DFT results

BaMn2O3 (space group Immm), neutral O vacancy
functional: r2SCAN with the RPA's correction
formation energy of a neutral vacancy of the highest-electronegativity element, including the random phase approximation correction: 5.31 eV